layered hexagonal (held flat) GaN with O on 12.5% of the anion sites and compensating vacancies on 4.17% of the cation sites, stress-free, Ga46N42O6 cell; PBEsol (remark: not checked against measurements); energy relative to the wurtzite phase: 409.0 meV per formula unit
planar-constrained hexagonal h-GaN with 16.7% of the cations replaced by Zn and 8.33% by Nb, fully relaxed Ga₃₆Zn₈Nb₄N₄₈ supercell, one special quasi-random structure; LDA (remark: not checked against measurements); energy relative to the wurtzite phase: 357.4 meV per formula unit